PBE+U run on B4Cr3LaO12 in No. 155 finished: maximum local spin moment = 2.940 Bohr magnetons
LDA+U run on AsCrS4, two-dimensional (2D) nanosheet, +2.25% biaxial strain in its plane (remark: not the ground state) finished: maximum local spin moment = 3.121 Bohr magnetons
r²SCAN run on CoK2Mn2O4 in No. 15 finished: maximum local spin moment = 4.340 Bohr magnetons
PBE+U run on InV3O8 in Pnnm finished: maximum local spin moment = 1.860 Bohr magnetons
LDA run on Mn4SeTe3 in No. 99, +1% biaxial strain in the (001) plane finished: maximum local spin moment = 3.423 Bohr magnetons
PBE run on PdNi in P-6m2, spins alternating (10-10) planes finished: maximum local spin moment = 0.630 Bohr magnetons, relative energy E_rel (FM-initialized state taken as zero) = 73.23 meV per Ni atom
LDA+U run on CrCuP2S6 in No. 5 finished: maximum local spin moment = 2.916 Bohr magnetons
HSEsol run on CrLi3S4 in No. 215 finished: maximum local spin moment = 1.280 Bohr magnetons
PBEsol run on ClMgPV in No. 123, -2.25% biaxial strain in the (001) plane, other dimensions held finished: maximum local spin moment = 2.453 Bohr magnetons
r²SCAN run on CoCr3Li4O8 in No. 3 finished: maximum local spin moment = 2.840 Bohr magnetons
rev-vdW-DF2 run on CrNaO2 in No. 12, on the lattice of CuCrO2 finished: maximum local spin moment = 2.622 Bohr magnetons
r²SCAN run on Ba5O15Ti4V in No. 65 finished: maximum local spin moment = 1.000 Bohr magnetons
PBE+U run on BiNiO7Y2 in No. 74 finished: maximum local spin moment = 1.500 Bohr magnetons
r²SCAN run on Cd2MnZnTe4 in Cm finished: maximum local spin moment = 4.310 Bohr magnetons
RPBE run on CaFeSi2O6 in C2/c, +2% biaxial strain in the (100) plane finished: maximum local spin moment = 3.591 Bohr magnetons
r²SCAN run on FeLa3O8Pb in No. 63 finished: maximum local spin moment = 3.930 Bohr magnetons